Calculated properties

a free-standing (110) film of 6 cation layers cut from rutile (P42/mnm) GeO2 (2×1 cell, bare, doped with 2 Al for Ge and 1 O vacancy per 36 Å² cell, dopants in the second cation layer) was studied in r2SCAN+rVV10 (remark: not checked against measurements), where its mean Al ECoN equals 5.9, its ⟨d_bond⟩ of Al equals 1.893 Å, its mean net atomic charge of Al from Bader analysis equals 2.53 e, its d_min(Al–Al) equals 2.86 Å, its closest Al-to-O-vacancy distance equals 3.96 Å and its avg. bond-vector change (far from dopants) equals 0.02 Å.